Task: estimate the DFT (r2SCAN) result for a Si dangling bond (backed by two Si and one Ge, a centre of the Pb family) with added OH near the interface of SiO2 on fully strained Si0.75Ge0.25(001) (a∥ = a_Si) (0.9 Å into the Si0.75Ge0.25 from interface 1) (remark: one site in one model; the site was built around H, so may be tight; a lower structure may be missing; includes a wider rearrangement of the stack; not checked against measurements).
Answer: ΔE_rxn for passivation against O2 and H2 molecules at a mid-gap EF of Si0.75Ge0.25 (negative exothermic) -4.55 eV and passivation energy E_pass (H2O in, 1/2 H2 out, negative = exothermic) at midgap Fermi level of Si0.75Ge0.25 -2.07 eV